formula  case  theory  remark  result
gas-phase reaction TiCl3(NC4H8) → TiCl3 + NC4H8  NC4H8: pyrrolidino  PBE0-D3(BJ)  not checked against measurements  bond dissociation enthalpy at 298 K 286.8 kJ/mol; reaction entropy at 298 K and 1 bar 174 J/(mol K)
a 4-atom Ag cluster on bare wurtzite ZnO(10-10)  lowest form found, unreacted with the surface  rev-vdW-DF2  the same calculation in r2SCAN+rVV10 missed its lab check  binding energy per atom against isolated adatoms (positive if bound) 0.79 eV; energy to detach one atom as an isolated adatom 1.16 eV; energy per atom relative to the bulk metal 0.83 eV; binding energy per atom against free atoms (positive if bound) 1.94 eV; energy to split into adsorbed clusters of 2 and 2 atoms 0.28 eV
(110)-oriented CuI surface  reaction Cu(CO)* + I* → Cu vacancy + CuI(CO)(g) at a top Cu atom (originally bonded to 3 I), surface unit cell of 1.52 nm²  r2SCAN+rVV10  not checked against measurements; includes a rearrangement of the surface; the vacancy's form may be peculiar to r2SCAN+rVV10  desorption energy of the etch product 2.59 eV
substrate-free 1L-GaS with one adsorbed Sb atom  -  dielectric-dependent range-separated hybrid r2SCAN  such values missed their lab check  transition level above valence band (+1/0) 1.81 eV; transition level below conduction band (+1/0) 2.48 eV; transition level relative to the vacuum level (+1/0) -5.52 eV; transition level above valence band (0/-1) 3.65 eV; transition level below conduction band (0/-1) 0.64 eV; transition level relative to the vacuum level (0/-1) -3.69 eV